DFT results

compound; case; theory; remark; result
boundary diffusion of Zn in hcp Ru along the (10-11)[1-210] symmetric tilt boundary; -; RPBE; the same calculation in r2SCAN missed its lab check; "energy of substitutional Zn above the most favourable Zn configuration there 0.00 eV; substitutional zinc–ruthenium vacancy pair energy relative to the most stable zinc state there 1.80 eV"
Zn diffusion along the coincidence interface of Ru(0001) with Si-terminated 3C-SiC(111); matched at 4:3 surface cells, rotated by 30°, SiC strained by 1.4% and 1.4%; DFT-PBEsol; "the same calculation in r2SCAN missed its lab check; an idealized interface"; "energy of substitutional Zn above the most favourable Zn configuration there 0.00 eV; substitutional zinc–ruthenium vacancy pair energy relative to the most stable zinc state there 1.85 eV; relative energy of the Zn interstitial or interstitialcy, referenced to the most stable Zn state there 3.15 eV"